DFT results

Within r²SCAN, Ca2In8Zn (#123) is found to have a density of states at the Fermi energy of 0.42 per eV per atom.

Within r²SCAN, Bi4Rh6Sr (#187) is found to have a density of states at the Fermi energy of 0.51 per eV per atom.

MoCr2C (Cmcm) was studied in r²SCAN, where its density of states at the Fermi energy equals 0.67 per eV per atom.

Sc6PtSe2 (P-62m) was studied in r²SCAN, where its density of states at the Fermi energy equals 1.01 per eV per atom.

Within r²SCAN, CoCu2Y8 (#12) is found to have a density of states at the Fermi energy of 0.67 per eV per atom.

SrCa2Rh (Cmcm) was studied in r²SCAN, where its density of states at the Fermi energy equals 0.59 per eV per atom.

Within r²SCAN, CaGa12Ir6 (#166) is found to have a density of states at the Fermi energy of 0.30 per eV per atom.

Within r²SCAN, Pd7Pt5 (Cm) is found to have a density of states at the Fermi energy of 1.48 per eV per atom.

Within r²SCAN, Ni2PdSc6 (#71) is found to have a density of states at the Fermi energy of 0.88 per eV per atom.

Within r²SCAN, BaAu2GaSn (P4/nmm) is found to have a density of states at the Fermi energy of 0.46 per eV per atom.

LiPd2In (I4/mmm) was studied in r²SCAN, where its density of states at the Fermi energy equals 0.23 per eV per atom.

Ag3Cu2Se4 (P-1) was studied in r²SCAN, where its density of states at the Fermi energy equals 0.59 per eV per atom.